Formula & Space group & System & Functional & Mean atomic volume [Å³ per atom] \\
\hline
AlCoRu & Cmcm & -1.6% equibiaxial strain in (001) & PET-OMat-S (machine-learned potential) & 12.7 \\
InAl3Ga2N6 & Cm & -1.5% biaxial strain in the (001) plane & PBEsol & 11.2 \\